Calculated properties

Task: estimate the DFT (r2SCAN) result for Br1 La1 O4 Sb2 (space group #123).
Answer: mean electron mass 0.27 m_e

Task: estimate the SevenNet-l3i5 (machine-learned potential) result for Al1 As2 In3 Sb2 (space group #5) (at p = 1 GPa) (remark: without LO-TO splitting).
Answer: top optical phonon 337 cm-1

Q: What does hybrid DFT (HSE06) give for Mg2LaCuP3 (space group P63/mmc) (remark: without LO-TO splitting)?
A: The top optical phonon is 379 cm-1.

Q: What does r2SCAN-L give for Cu2 S3 Si1 (space group #36) (under biaxial strain of +1.5% in the (010) plane)?
A: The energy relative to the unstrained cell is 3.413 meV/atom and the mean in-plane stress, positive in tension is 2.154 GPa.

Q: What does DFT (r2SCAN) give for Ni2GeO4 (nickel orthogermanate) (space group #227) (under biaxial strain of -1% in the (001) plane) (remark: without LO-TO splitting)?
A: The top optical phonon is 750 cm-1.

Task: estimate the MACE-MPA-0+D3(BJ) (machine-learned potential) result for MgSnO3 (space group Cmcm).
Answer: volume 10.9 Å³/atom

Task: estimate the bond-order (force field) result for Cd5 Se3 Te2 (space group #160) (+0.75% [0001] uniaxial strain).
Answer: lowest optical phonon at the zone centre (negative if imaginary) 30.44 cm⁻¹

Task: estimate the rVV10 result for Bi1 F8 Mg1 Sb1 (space group #8).
Answer: bulk modulus 65 GPa

Q: What does PET-OMAD-S (machine-learned potential) give for Rb2SnMg2Te4 (space group C2/m) (remark: without LO-TO splitting)?
A: The top optical phonon is 287 cm-1.

Task: estimate the PET-MAD-S 1.6+D3(BJ) (machine-learned potential) result for Cd4 Mg1 Se2 Te3 (space group #160).
Answer: bulk modulus 42 GPa

Task: estimate the DFT (PBEsol) result for LaSi2 (lanthanum disilicide) (space group #186).
Answer: phonon-limited resistivity at 300 K 28.5 μΩ cm
Experiment gives LaSi2 (I41/amd) a resistivity of 274 μΩ cm (298 K).

Q: What does PBEsol+U give for Ba1 N1 Nd3 (space group #221)?
A: The net moment is 1.95 μB/atom.

Q: What does hybrid DFT (HSE06) give for Ag1 Pd6 Pt1 (space group #225)?
A: The lowest optical phonon at the zone centre (negative if imaginary) is 94.51 cm⁻¹.

Q: What does PET-MAD-S 1.6 (machine-learned potential) give for Au1 Sb1 Sr2 (space group #225)?
A: The volume is 30.5 Å³/atom.

Q: What does DFT (r2SCAN) give for Cu2 Mg1 Pb1 Te4 (space group #121)?
A: The volume is 30.9 Å³/atom.

Q: What does DFT (r2SCAN) give for Au2Ni3 (space group I4/mmm) (at 3 GPa) (remark: without LO-TO splitting)?
A: The top optical phonon is 234 cm-1.

Task: estimate the r2SCAN+rVV10 result for Ca1 P1 Zn1 (space group #12) (+2% [010] uniaxial strain).
Answer: volume 21.0 Å³/atom

Task: estimate the DFT (PBEsol) result for Al1 B1 Ga2 P4 (space group #156) (under biaxial strain of +3% in the (10-10) plane).
Answer: volume 18.8 Å³/atom

Q: What does r2SCAN+D3(BJ)-ATM+SOC give for Au2 Ba1 Ga1 Mg1 (space group #119)?
A: The energy of formation is -0.65 eV/atom.

Q: What does DFT (r2SCAN) give for Hf1 Pd1 Si1 (space group #12)?
A: The density of states within about 0.2 eV of the Fermi level is 0.356 states/eV per atom, the shear modulus (Hill average) is 87.17 GPa, the Young's modulus (Hill average) is 225.3 GPa, the energy relative to the Pnma structure is 89.21 meV/atom, the Poisson's ratio (Hill average) is 0.292 and the longitudinal speed of sound in a polycrystal is 5.252 km/s.

Q: What does DFT (r2SCAN) give for Ga1 Ni8 (space group #139)?
A: The density of states within about 0.2 eV of the Fermi level is 1.007 states/eV per atom, the spin polarisation near the Fermi level is -62.78 % and the largest spin moment on one atom is 0.609 μB.

Task: estimate the DFT (r2SCAN) result for K2 La1 O4 Y1 (space group #10).
Answer: volume 17.3 Å³/atom

Task: estimate the DFT (PBEsol) result for Mg1 S2 Se2 Zn3 (space group #156) (same cell size and shape as CdZn3S2Se2).
Answer: lowest optical phonon at the zone centre (negative if imaginary) 43.58 cm⁻¹

Task: estimate the DFT (PBEsol) result for Cu5 Rh1 (space group #155).
Answer: bulk modulus 185 GPa

Task: estimate the PBE0-1/3 result for Ac1 K1 Se2 (space group #166) (same cell size and shape as AcTlSe2).
Answer: calculated smallest direct gap 4.865 eV

Task: estimate the DFT (r2SCAN) result for Ga4 In1 N5 (space group #82).
Answer: density 6.354 g/cm³, mean distance to the nearest neighbour 1.968 Å, lattice constant a 7.256 Å, lattice constant c 4.603 Å and mean distance from the N site to its 4 nearest neighbours 1.992 Å

Q: What does PET-OMAD-S (machine-learned potential) give for C1 Ge4 Sn1 (space group #119) (remark: doubtful: the cell is unstable against strain in DFT)?
A: The elastic constant C44 is 35.33 GPa, the Poisson's ratio (Hill average) is 0.323, the Vickers hardness (empirical estimate) is 4.763 GPa, the longitudinal speed of sound in a polycrystal is 4.586 km/s, the transverse speed of sound in a polycrystal is 2.344 km/s and the elastic Debye temperature is 286.6 K.

Task: estimate the DFT (r2SCAN) result for Hf3NbN4 (space group I4/mmm).
Answer: density 12.47 g/cm³, mean distance to the nearest neighbour 2.234 Å, lattice constant a 4.500 Å, lattice constant c 9.001 Å and mean distance from the Nb site to its 6 nearest neighbours 2.264 Å

Task: estimate the DFT (r2SCAN) result for Ca1 La2 O6 Ti1 (space group #12).
Answer: hole mass (harmonic mean over directions) 1.922 m_e

Task: estimate the WC result for Sc2ZnIn (space group P4/mmm) (+4.5% shear strain between [100] and [001]).
Answer: calculated band gap 0.00 eV

Q: What does DFT (PBEsol) give for Hf1 Mo1 S8 Sn2 (space group #12)?
A: The lowest optical phonon at the zone centre (negative if imaginary) is -65.03 cm⁻¹.

Task: estimate the DFT (r2SCAN) result for Li1 Pd1 Sc2 (space group #71).
Answer: density of states within about 0.4 eV of the Fermi level 0.756 states/eV per atom and highest zone-centre vibration of the computed cell 379.7 cm⁻¹